(110) Ni$_3$CoFe surface in I4mm, tetragonal, slab thickness = 6.9 Å by r2SCAN+rVV10 => γ$_{surf}$ 2.82 J m-2
ZrIrP in Pnma, (100) surface, 16.2 Å film by HSE (remark: doubtful: it includes the strain energy of another functional's geometry) => γ$_{surf}$ 2.61 J m-2
(100) silver indium sulfide surface in Pmn2$_1$, orthorhombic, slab thickness = 10.3 Å by GGA-PBEsol => γ$_{surf}$ 0.31 J m-2
(101) Ir$_2$RuW$_3$ surface in P4/mmm, tetragonal, slab thickness = 5.4 Å by TM (remark: doubtful: it includes the strain energy of another functional's geometry) => γ$_{surf}$ 3.60 J m-2
(100) SnMgNa$_2$Se$_4$ surface in I$\bar{4}$, tetragonal, slab thickness = 6.9 Å by HSE (remark: doubtful: it includes the strain energy of another functional's geometry) => γ$_{surf}$ 0.31 J m-2
(001) GaInCa$_3$ surface in Cmcm, orthorhombic, slab thickness = 7.9 Å by HSEsol (remark: doubtful: it includes the strain energy of another functional's geometry) => γ$_{surf}$ 0.71 J m-2
CoPt2Ni3 in P3m1, (11-20) surface, 3.9 Å film by PET-OMat-S (machine-learned potential) => γ$_{surf}$ 2.12 J m-2
ZrPtZn2 in F-43m, (110) surface, 6.7 Å film by SevenNet-l3i5 (machine-learned potential) => γ$_{surf}$ 0.78 J m-2